Calculated properties

gas-phase reaction AlMe2Cl + HF → AlMe2F + HCl; CCSD(T)//PBE0-D3(BJ) (remark: not checked against measurements; the saddle lies below the separated products; the reactants first form a complex; the barrier from the reactants' complex may be much higher); activation enthalpy at 298 K (one step, from separated reactants) -33.4 kJ/mol
gas-phase reaction ZrCl3(OEt) → ZrHCl3 + MeCHO; CCSD(T)//PBE0-D3(BJ) (remark: not checked against measurements; the saddle lies below the separated products); activation enthalpy at 298 K (one step) 216.9 kJ/mol